Calculations on gaseous GaCl2(hmds) (name: (bis(trimethylsilyl)amido)dichlorogallium) with ωB97M-V without VV10//ωB97X-D3(BJ) (remark: not checked against measurements) yield an isotropic static electronic polarizability of 26.9 Å^3.